* Mg6TiO8 in Cmcm: r2SCAN meta-GGA total magnetic moment per atom 0.0 μB per atom
* monoclinic La$_{2}$TiVO$_{6}$ in P2$_{1}$/c, (11$\bar{3}$) face: r2SCAN+U E$_{surf}$ 1.3 J m-2
* LiAgHgSnS4 in I-4: r2SCAN meta-GGA heat of formation -0.6 eV per atom
* trigonal Mn$_{2}$C in P$\bar{3}$1m, (11$\bar{2}$2) face: r2SCAN meta-GGA E$_{surf}$ 1.9 J m-2
* cubic strontium molybdate(IV): r2SCAN meta-GGA V/N 13 A^3/atom
* rhombohedral K$_{3}$Hf$_{4}$Ti$_{8}$N$_{16}$ in R3m, (0001) face: r2SCAN meta-GGA E$_{surf}$ 0.5 J m-2
* monoclinic TiSi$_{11}$N$_{16}$ in Pm, (10$\bar{2}$) face: r2SCAN meta-GGA E$_{surf}$ 2.0 J m-2
* tetragonal Ta$_{5}$CuAu$_{3}$ in I4mm, (001) face: r2SCAN meta-GGA E$_{surf}$ 1.7 J m-2